Q: What does r²SCAN+rVV10 give for a surface Ta atom (bonded to 10 Ta, and to Si of the adsorbate; 0.1 Å above the adsorbate-free surface's top heavy atom) beside reacted SiH3(NiPr2) (split into C6H14NSi (on Ta) and 3 × H (on Ta)) on bare (110)-oriented tantalum surface (0.81 nm⁻² coverage) (remark: other products may be lower)?
A: The shortest Ta–Ta bond is 2.82 angstrom, the max. Ta-Ta bond distance is 3.33 angstrom and the tantalum–silicon bond distance to the adsorbate is 2.85 angstrom.